First-principles data

ordered CuIn0.5Al0.5Se2 [I-4] by r2SCAN+rVV10 => density 5.34 g/cm³, energy above competing phases 4 meV/atom, cohesive energy 3.82 eV/atom
Zr2ZnSb3 [P-4m2] by r2SCAN+rVV10 => density 7.60 g/cm³, energy above competing phases 7 meV/atom, cohesive energy 4.29 eV/atom, states at Fermi level 0.45 per eV per atom
Y3AlO6 [Pnnm] by r²SCAN => density 5.64 g/cm³, energy above competing phases 129 meV/atom, cohesive energy 6.93 eV/atom
Sc2MoGe2 [P4/mbm], no spin by r²SCAN => density 6.15 g/cm³, cohesive energy 4.94 eV/atom, states at Fermi level 0.579 per eV per atom
ScNi4In [F-43m] by r2SCAN+rVV10 => density 8.30 g/cm³, energy above competing phases -60 meV/atom, cohesive energy 4.82 eV/atom, states at Fermi level 0.73 per eV per atom
NaAc3Se4 [Pm-3m] by r2SCAN+rVV10 => density 6.94 g/cm³, energy above competing phases -13 meV/atom, cohesive energy 5.03 eV/atom, states at Fermi level 0.26 per eV per atom
Ba2CoTeO6 [C2/m] by HSE => density 6.65 g/cm³, energy above competing phases -41 meV/atom
TiCuIn [Cmcm] by r²SCAN => density 7.65 g/cm³, energy above competing phases 43 meV/atom, cohesive energy 3.83 eV/atom, states at Fermi level 0.47 per eV per atom
La3ZnO [Imma] by r2SCAN+rVV10 => density 6.66 g/cm³, energy above competing phases 14 meV/atom, cohesive energy 4.82 eV/atom, states at Fermi level 0.62 per eV per atom
AgCu2SbS4 [I-42m] by r²SCAN => density 4.84 g/cm³, energy above competing phases 19 meV/atom, cohesive energy 3.38 eV/atom
Ta2Ni9Cu [C2/m] by r²SCAN => density 11.35 g/cm³, energy above competing phases 103 meV/atom, cohesive energy 5.26 eV/atom, states at Fermi level 0.88 per eV per atom
CrB-type HfAl [Cmcm] by r²SCAN => density 9.08 g/cm³, energy above competing phases 21 meV/atom, states at Fermi level 0.51 per eV per atom [experiment: density 9.07 g/cm³ (Bf type, powder, X-ray density from cell)]
FePt2 [I41/amd] by r²SCAN => density 17.09 g/cm³, energy above competing phases 5 meV/atom, cohesive energy 5.65 eV/atom, states at Fermi level 0.65 per eV per atom
Ni4SnAs3 [Imm2] by r²SCAN => density 8.16 g/cm³, energy above competing phases 11 meV/atom, cohesive energy 4.09 eV/atom, states at Fermi level 0.41 per eV per atom
InHf4N3 [P63/mmc] by r²SCAN => density 12.81 g/cm³, energy above competing phases 6 meV/atom, cohesive energy 6.86 eV/atom, states at Fermi level 0.22 per eV per atom
W3CoB3 [Cmcm] by r²SCAN => density 14.94 g/cm³, energy above competing phases -12 meV/atom, cohesive energy 7.17 eV/atom, states at Fermi level 0.38 per eV per atom
HfRh3B [Pm-3m] by r²SCAN => density 12.05 g/cm³, energy above competing phases 48 meV/atom, cohesive energy 6.59 eV/atom, states at Fermi level 0.02 per eV per atom
Ag2PbS3 [P21/c] by r²SCAN => density 5.55 g/cm³, energy above competing phases 162 meV/atom, cohesive energy 3.03 eV/atom
Pd5Ag2Sb [I4/mmm] by r²SCAN => density 11.19 g/cm³, energy above competing phases 4 meV/atom, cohesive energy 3.84 eV/atom, states at Fermi level 0.43 per eV per atom
Ca3Mg2Fe(CO3)6 [P-1] by r2SCAN+U => density 3.01 g/cm³, energy above competing phases 0 meV/atom
Zr6RuO [P-1] by r²SCAN => density 7.19 g/cm³, energy above competing phases 56 meV/atom, cohesive energy 6.30 eV/atom, states at Fermi level 0.47 per eV per atom
CaAlSiH [P3m1] by r²SCAN => density 2.29 g/cm³, energy above competing phases 5 meV/atom, cohesive energy 3.64 eV/atom
Ba2ZnSb2 [Ibam] by r2SCAN+rVV10 => density 5.46 g/cm³, energy above competing phases -58 meV/atom, cohesive energy 3.42 eV/atom
Mn3PdS6 [C2/m] by r²SCAN => density 4.22 g/cm³, energy above competing phases 157 meV/atom, cohesive energy 3.78 eV/atom
In2GeS [I-42d] by r2SCAN+rVV10 => density 5.07 g/cm³, energy above competing phases 33 meV/atom, cohesive energy 3.43 eV/atom
NbCuGe [P4/nmm] by r²SCAN => density 8.61 g/cm³, energy above competing phases -7 meV/atom, cohesive energy 5.07 eV/atom, states at Fermi level 0.18 per eV per atom
PbSb2O6 (lead metaantimonate) [P-31m] by r²SCAN => density 6.83 g/cm³, energy above competing phases -84 meV/atom, cohesive energy 4.29 eV/atom
KC2O2N5 [P21/c] by r²SCAN => density 2.03 g/cm³, energy above competing phases 737 meV/atom, cohesive energy 4.53 eV/atom
Ag2CdGeTe3S [Cm] by r2SCAN+rVV10 => density 5.84 g/cm³, energy above competing phases 34 meV/atom, cohesive energy 3.00 eV/atom
SrHgBr4 [I41/a] by r²SCAN => density 5.15 g/cm³, energy above competing phases 23 meV/atom, cohesive energy 2.73 eV/atom
half-Heusler TiPtSn [F-43m] by r²SCAN => density 10.14 g/cm³, energy above competing phases -259 meV/atom, cohesive energy 5.48 eV/atom
FeSiB [Cmcm] by r²SCAN => density 5.26 g/cm³, energy above competing phases 291 meV/atom, cohesive energy 5.11 eV/atom, states at Fermi level 0.33 per eV per atom